Formula & Functional & Remark & Shortest interfacial Ir–Al bond, adsorbate Ir to surface Al [Å] & Minimum Ir-Ir bond length between adsorbate and surface [Å] & Shortest interfacial C–Ir bond, adsorbate C to surface Ir [Å] & Shortest interfacial H–Ir bond, adsorbate H to surface Ir [Å] & Largest Ir-C bond length inside the adsorbate [Å] & Largest C-O bond length inside the adsorbate [Å] \\
\hline
IrH(CO)3 adsorbed on Al/Ir-terminated IrAl(110) & rev-vdW-DF2 & some starts fell apart, so it may be short-lived & 2.56 & 2.85 & 2.06 & 1.73 & 2.06 & 1.18 \\